DFT results

crystal; system; method; remark; principal ¹⁴N hyperfine value (smallest in size) [MHz]; principal ¹⁴N hyperfine value (middle in size) [MHz]; principal ¹⁴N hyperfine value (largest in size) [MHz]; core-polarization part of the isotropic ¹⁴N hyperfine coupling [MHz]
wurtzite aluminum nitride; beryllium incorporated on the aluminum sublattice complexed with germanium incorporated on the aluminum sublattice, charge -1, spin 1/2, about Cs symmetry, nucleus: N with 3 Al at 1.86 to 1.89 Å and 1 Ge at 2.00 Å, 2.0 Å from the atom with the most spin, mean of 2 alike; HSE06; this charge is never the stable one; 73.3; 73.5; 91.6; -4.76